compound & case & theory & remark & EB(Ru 3d5/2) (EF = 0, calibrated to one experimental line) [eV] & Ru 3d5/2 binding energy shift relative to the substrate peak [eV] \\
\hline
Ru(0001) slab with H adatoms in threefold fcc sites at full monolayer coverage & surface Ru atom (bonded to 3 H and 9 Ru, and to B of the adsorbate; 0.1 Å above the adsorbate-free surface's top heavy atom; one of 3 alike) beside intact adsorbed BH3, coverage 0.99 × 10¹⁴ cm⁻² & PBEsol ΔSCF on r2SCAN+rVV10 geometries & its lab check passed, but had no case like this; a bond of the surface opens & 280.04 & 0.04 \\